First-principles data

HSE predicts that Ti₅Fe₂Ru₈Sn₂Si₃ (space group No. 12) has a calculated energy band gap of 0.94 eV. HSE predicts that BaSr2Cu2Sc2O5Te2 (space group I4/mmm) has a calculated energy band gap of 2.75 eV. HSE predicts that ZnTiN2 (space group P-4m2) has a calculated energy band gap of 2.68 eV. HSE gives CaAlBO₄ (space group No. 4) a calculated energy band gap of 6.90 eV. HSE predicts that BaLa₂In₂O₇ (space group No. 136) has a calculated energy band gap of 4.10 eV. r2SCAN+rVV10 gives LiF₂ (space group No. 58) a calculated energy band gap of 2.13 eV. HSE predicts that Ba5Bi2Te2 (space group Cmcm) has a calculated energy band gap of 0.71 eV. r²SCAN predicts that LiLu₃₂O₄₅N (space group No. 1) (spin-unpolarized) has a calculated energy band gap of 1.46 eV. HSE gives Li₂Bi₂GaO₅(OH)₅ (space group No. 1) a calculated energy band gap of 3.12 eV. HSE gives BaHf₂SnS₆ (space group No. 11) a calculated energy band gap of 1.52 eV. HSE gives BiSbTe₃ (space group No. 10) a calculated energy band gap of 0.48 eV. r²SCAN gives CsTi₄O₈ (space group No. 12) a calculated energy band gap of 0.00 eV. HSE predicts that Ruddlesden-Popper Ba₂SnO₄ (space group No. 139) has a calculated energy band gap of 4.46 eV. HSE predicts that MgAl₆GeP₈ (space group No. 6) has a calculated energy band gap of 2.15 eV. HSE gives MgBe₄Te₅ (space group No. 36) a calculated energy band gap of 2.96 eV. HSE predicts that KLi₂AgP₂O₇ (space group No. 15) has a calculated energy band gap of 5.04 eV. r²SCAN predicts that IrPt₇Si₂ (space group No. 25) has a calculated energy band gap of 0.00 eV. GW (G0W0@r2SCAN) gives SmTaON2 (space group P212121) (remark: 4f levels left out) a calculated energy band gap of 2.39 eV. r²SCAN predicts that RhPtSi₂ (space group No. 11) has a calculated energy band gap of 0.00 eV. HSE predicts that AgPaO₃ (space group No. 167) has a calculated energy band gap of 3.86 eV. r²SCAN gives V2B5 (space group C2/m) a calculated energy band gap of 0.00 eV. r²SCAN gives Ni₅Ag₃ZnIn₉Sn₂ (space group No. 156) a calculated energy band gap of 0.00 eV. HSE gives TiAs₂O₅ (space group No. 4) a calculated energy band gap of 4.72 eV. HSE predicts that ordered GaW₁.₅Mo₁.₅Te₃ (space group No. 174) has a calculated energy band gap of 0.28 eV.